Calculated properties

r2SCAN+rVV10 gives a free-standing (100) film of 6 cation layers cut from monoclinic (P21/c) HfO2 (with 1 × (3 O replaced by 2 N) on each face per 27 Å² cell) (remark: not checked against measurements) a bulk-referenced out-of-plane strain between cation planes 1 and 2 (labeled from the higher-vacuum-level side) of -9.3 %, a bulk-referenced out-of-plane strain between cation planes 2 and 3 (labeled from the higher-vacuum-level side) of -0.6 %, a bulk-referenced out-of-plane strain between cation planes 3 and 4 (labeled from the higher-vacuum-level side) of -0.2 %, a bulk-referenced out-of-plane strain between cation planes 4 and 5 (labeled from the higher-vacuum-level side) of 0.2 % and a bulk-referenced out-of-plane strain between cation planes 5 and 6 (labeled from the higher-vacuum-level side) of -8.5 %. r2SCAN+rVV10 predicts that a free-standing (100) film of 12 cation layers cut from antipolar orthorhombic (Pbca) ZrO2 (indexed on a 10.1 × 5.3 × 5.1 Å cell, bare) (remark: this method missed its lab check) has a percentage change from bulk in the separation of cation layers 1 and 2 (labelled from the surface inwards, mean of upper and lower faces) of -2.2 %, a percentage change from bulk in the separation of cation layers 2 and 3 (labelled from the surface inwards, mean of upper and lower faces) of 0.2 %, a percentage change from bulk in the separation of cation layers 3 and 4 (labelled from the surface inwards, mean of upper and lower faces) of -0.1 %, a percentage change from bulk in the separation of cation layers 4 and 5 (labelled from the surface inwards, mean of upper and lower faces) of -0.1 %, a percentage change from bulk in the separation of cation layers 5 and 6 (labelled from the surface inwards, mean of upper and lower faces) of -0.1 % and a percentage change from bulk in the separation of cation layers 6 and 7 (labelled from the surface inwards, mean of upper and lower faces) of 0.0 %.